formula  system  theory  remark  interlayer binding energy in AbC AbC stacking [meV Å⁻²]  sliding barrier starting from the AbC AbC stacking configuration [meV per unit cell]  areal energy barrier to sliding, leaving the AbC AbC stacking configuration [meV Å⁻²]  E_b for sliding from AbC BcA stacking [meV per unit cell]
a parallel bilayer of SnS2 sliding from AbC AbC to AbC BcA stacking  sites lettered from the bottom, anions in capitals  optB86b-vdW  not checked against measurements; this method probably binds layers somewhat too strongly  20.09  25.20  2.161  10.19